Calculations on an F atom (bonded to B, and to Al of the surface) of intact adsorbed BF3 on bare (0001) surface of α-Al2O3 (adsorbate coverage of 0.73 per nm²) with HSE06 ΔSCF on r2SCAN+rVV10 geometries (remark: not checked against measurements; partly dissociated, with a bond stretched by over 18%) yield a F 1s BE shift (reference: F attached to B in BF3 vapor) of -2.92 eV.